According to optB86b-vdW, MoCl3Br in Immm (remark: doubtful: it includes the strain energy of another functional's geometry) has a ΔE_f of -1.0 eV per atom.